rev-vdW-DF2 gives the band of the O-H stretch of weakly hydrogen-bonded OH bonded to Si (the lower in wavenumber of 2 such; one mode per cell) at the reacting site before the step O-SiMe3* + SiCl4 → O-SiCl3* + SiMe3Cl (earlier: SiMe3(NMe2) binds at O-H and loses NMe2 as HNMe2) on (101) surface of α-cristobalite SiO2 with 4.9 Q³ silanols/nm² (slab model with a cell area of 1.6 nm²) (remark: not checked against measurements) an infrared intensity per cell for polarization perpendicular to the surface of 13 km/mol.